First-principles data

With DD-PBE0 on HSE06 geometries, we obtain for the N-H pair (N<sub>O</sub>–H<sub>i</sub>) in cubic yttrium sesquioxide (Ia-3) (charge -1, spin 1/2, about C1 symmetry, nucleus: Y with 5 O at 2.24 to 2.39 Å, 1 N at 2.43 Å and 1 H at 2.53 Å, with the most spin) (remark: hardly checked against measurements for such a metal; this charge is never the stable one; the orbital term is left out, and may be large; the isotropic part lacks core polarization) an isotropic part of the ⁸⁹Y hyperfine tensor of -30.3 MHz and a ⁸⁹Y uniaxial hyperfine constant (A∥ − a<sub>iso</sub>)/2 of -3.74 MHz.